Calculations on C on N's site next to a vacancy of N in wurtzite AlN (P63mc) (in its lowest form at each charge) with r²SCAN (remark: not checked against measurements) yield a lowest principal value of the elastic dipole (positive if it expands the crystal) (charge +1, Fermi level at the valence band top) of 6.7 eV, a middle principal value of the elastic dipole (positive if it expands the crystal) (charge +1, Fermi level at the valence band top) of 6.8 eV and a highest principal value of the elastic dipole (positive if it expands the crystal) (charge +1, Fermi level at the valence band top) of 11.0 eV. Calculations on an O atom (bonded to 2 In and 1 Ga; 1.88 Å from the defect) at interstitial H (charge -1; as a hydroxyl; nearest metals Zn at 2.5 Å, In at 2.7 Å, In at 2.8 Å, Ga at 2.9 Å and Zn at 2.9 Å) in a-InGaZnO (In:Ga:Zn = 2:2:1) with r²SCAN (remark: not checked against measurements; a learned potential made the glass; it may ionize in a larger cell; metals trap two of the electrons, and in HSE06 such forms are almost never as stable as charge +1; includes a lasting rearrangement of the glass; without the cell's charged background, about 0.2 eV higher per unit of positive charge; with the core hole its sign may differ) yield an initial-state O 1s binding-energy shift (relative to its element's mean in the defect-free film) of 0.03 eV and an initial-state O 1s binding-energy shift (relative to the same atom without the defect) of 0.31 eV. Calculations on a Ga atom (bonded to 4 O; 3.20 Å from the defect) at interstitial H (charge -1; as H on metal; nearest metals Ga at 1.5 Å, In at 3.0 Å, In at 3.0 Å, Ga at 3.1 Å and Ga at 3.2 Å) in amorphous In-Ga oxide (In:Ga = 1:2) with LAK on r2SCAN geometries (remark: such values missed their lab check; a learned potential made the glass; usually not the lowest form at this charge) yield a quadrupole coupling C_Q of ⁷¹Ga of 15.3 MHz. Calculations on the reaction cyclo[CCHCHCHCH]* + O* → cyclo[CCCHCHCH]* + OH* on Rh(211) with rev-vdW-DF2 (remark: not checked against measurements) yield a reaction energy (each species adsorbed separately) of 0.12 eV. With PBEsol (partly with r2SCAN force constants) + T-matrix and Boltzmann transport, we obtain for Cu on Al's site in α-Al2O3 (R-3c) (neutral, 2 unpaired electrons, averaged over directions) (remark: the same calculation in r2SCAN missed its lab check; leaves out scattering by the defect's spin or reorientation) a lattice thermal conductivity at 300 K (1e17 defects/cm³) of 36.5 W/(m K), a lattice thermal conductivity at 300 K (1e18 defects/cm³) of 36.4 W/(m K), a lattice thermal conductivity at 300 K (1e19 defects/cm³) of 35.9 W/(m K), a lattice thermal conductivity at 300 K (1e20 defects/cm³) of 31.9 W/(m K) and a lattice thermal conductivity at 300 K (1e21 defects/cm³) of 20.5 W/(m K). Calculations on the gas-phase protolysis Si(CH3)3(N(CH3)2) + HCOOH → Si(CH3)3(OCHO) + HN(CH3)2 with PBE0-D3(BJ)//ωB97X-D3(BJ) yield a reaction enthalpy at 298 K of -47.4 kJ/mol. With r²SCAN, we obtain for N on O's site next to Si on Ga's site in InGaZnO4 (P2/m) (Ga and Zn ordered in rows, charge 0, C1 symmetry, local vibrational mode: the highest of 4, shared by the defect's N and Si) a share of the mode's kinetic energy (on the defect's N) of 0.66 and a share of the mode's kinetic energy (on the defect's Si) of 0.30. Calculations on a Se atom occupying an O lattice site in wurtzite ZnO (P6_3mc) (charge +1, spin 1/2, about C1 symmetry, nucleus: Zn with 3 O at 1.93 to 1.95 Å and 1 Se at 2.39 Å, 2.39 Å from the atom with the most spin) with HSE (remark: the isotropic part lacks core polarization) yield a principal ⁶⁷Zn hyperfine value (smallest in size) of -9.81 MHz, a principal ⁶⁷Zn hyperfine value (middle in size) of -16.4 MHz and a principal ⁶⁷Zn hyperfine value (largest in size) of -19.4 MHz. With harmonic transition-state theory on r2SCAN+rVV10//rev-vdW-DF2, we obtain for Hf(NH)Br* dissociation to HfNBr* + H* on the HfN(100) surface exposing both Hf and N (remark: the same calculation in rev-vdW-DF2 missed its lab check on barriers; the program warned about an electronic state; the barrier may be too low, as DFT didn't follow the whole path) a log10 of the forward rate constant in s⁻¹ (200 °C) of 1.9, a log10 of the forward rate constant in s⁻¹ (300 °C) of 3.8, a log10 of the forward rate constant in s⁻¹ (400 °C) of 5.1 and a log10 of the backward rate constant in s⁻¹ (300 °C, per site at unit coverages) of 5.3. With RPBE//rev-vdW-DF2, we obtain for the reaction Mo(cyclo[CCHCHCHCHCH])* → Mo* + cyclo[CCHCHCHCHCH]* on Si-terminated tetragonal MoSi2(112) (remark: this method puts whole depositions too far uphill) a reaction energy (each species adsorbed separately) of 0.93 eV. With LAK on r2SCAN geometries, we obtain for an In atom (with a share of the trapped electrons; neighbours O at 2.08, 2.12 and 2.17 Å; nearest metal Zn at 2.58 Å; 1.5 Å from the defect) at an O vacancy (charge 0; the missing O was bonded to 1 In and 3 Zn; nearest metals In at 1.5 Å, Zn at 1.8 Å, Zn at 1.9 Å, Zn at 2.6 Å and Zn at 3.0 Å) in a-InGaZnO (In:Ga:Zn = 5:1:6) (remark: such values missed their lab check, which had only other elements; a learned potential made the glass) a quadrupole coupling C_Q of ¹¹⁵In of -238 MHz and a field-gradient asymmetry η of 0.61. With r2SCAN ΔSCF on r2SCAN+rVV10 geometries, we obtain for a C atom (in C9H17HfN2; bonded to H, 2 C and Hf; one of 5 alike) of the adsorbed product of the step O-H* + HfCp(NMe2)3 → O-Hf(C5H5)(NMe2)2* + HNMe2 on hydroxylated monoclinic HfO2(-111) surface (2.3 terminal OH/nm², 2.3 bridging OH/nm²) (coverage 0.76 per nm²) (remark: its lab check passed, but had no case like this; the product may have lower forms) a core-level C 1s binding energy (from the vacuum level of the adsorbate-free surface, calibrated to one measured line) of 289.61 eV.